Computed values

crystal, case, functional, remark, result
CH3CO adsorbed on Rh(111) precovered with 11.9 O per nm², 1.01 nm² cell, rev-vdW-DF2, -, net atoms-in-molecules (AIM) charge of the adsorbate 0.11 e; adsorbate-induced work function change -0.61 eV; highest harmonic wavenumber of the adsorbate 3054 1/cm
HNMe2 adsorbed on β-Si3N4(10-10) with 4.5 NH2 and 4.5 NH per nm², molecularly adsorbed at 0.76 per nm², r2SCAN+rVV10, -, net QTAIM charge of the adsorbate 0.00 e; adsorption-induced vacuum level shift -0.18 eV
Co(EtCp)2 adsorbed on Si-terminated CoSi2(111) precovered with 16.1 Si per nm², 1.49 nm² of surface per periodic cell, rev-vdW-DF2, -, net atoms-in-molecules (AIM) charge of the adsorbate -0.12 e; adsorbate-induced work function change -1.14 eV; highest harmonic wavenumber of the adsorbate 3149 1/cm
MoCl4 adsorbed on Si-terminated tetragonal MoSi2(112) precovered with 16.9 Si per nm², 1.24 nm² cell, rev-vdW-DF2, the surface itself rearranges; the layer rearranges into a lower form than its reference; the layer has a lower arrangement that the search missed, net atoms-in-molecules (AIM) charge of the adsorbate -1.29 e; adsorbate-induced work function change 0.48 eV; highest harmonic wavenumber of the adsorbate 350 1/cm